Computed values

DD-PBE0 on HSE06 geometries run on aluminum nitride (AlN), nearest-neighbor Zn_Al–Ca_Al pair, charge -1, spin 1/2, about Cs symmetry, nucleus: Al with 4 N at 1.87 to 1.90 Å, 4.5 Å from the atom with the most spin, mean of 2 alike finished: quadrupole coupling eQVzz/h of ²⁷Al = 2.46 MHz, net spin on the atom (in its Voronoi cell) = 0.004 electrons
r2SCAN on HSE06 geometries run on α-Al2O3 [R-3c], Hf on Al's site next to a vacancy of O, charge 0, spin 1/2, about C1 symmetry, nucleus: Al with 5 O at 1.85 to 2.00 Å, 3.15 Å from the atom with the most spin finished: quadrupole coupling eQVzz/h of ²⁷Al = 1.82 MHz, net spin on the atom (in its Voronoi cell) = -0.029 electrons
PBEsol on HSE06 geometries run on rutile stannic oxide, nearest-neighbor Al_Sn–Al_Sn pair, charge -1, spin 1/2, about Cs symmetry, nucleus: Al with 6 O at 1.87 to 2.16 Å, part of the defect, 2.16 Å from the atom with the most spin finished: quadrupole coupling eQVzz/h of ²⁷Al = -3.33 MHz, net spin on the atom (in its Voronoi cell) = -0.006 electrons
DD-PBE0 on HSE06 geometries run on Si2N2O [Cmc21], Al on Si's site next to Al on Si's site, charge +1, spin 3/2, about C1 symmetry, nucleus: Al with 1 O at 1.68 Å and 3 N at 1.80 to 1.90 Å, part of the defect, 1.86 Å from the atom with the most spin (remark: the sign means little, as η is near 1) finished: quadrupole coupling eQVzz/h of ²⁷Al = -10.9 MHz